Calculated properties

formula & symmetry & method & net magnetization [μB/atom] \\
\hline
Cu$_3$TiCl$_6$ & P31m & r2SCAN+U+rVV10 & 0.00 \\
LuNiPb & P-62m & r²SCAN & 0.00 \\
CaLaNi10H & Cmmm & r²SCAN & 0.31 \\
Fe$_3$SiO$_5$ & P$\bar{3}$1m & r2SCAN+U & 0.00 \\
ordered MgHf$_{0.5}$Zr$_{0.5}$N$_2$ & Imma & r²SCAN & 0.00 \\
ZrTaOsIr & Pmmm & PBE & 0.00 \\
HfIr$_2$B$_2$ & Fddd & r²SCAN & 0.00 \\
Hg$_3$TeI$_2$ & P1 & rev-vdW-DF2 & 0.00 \\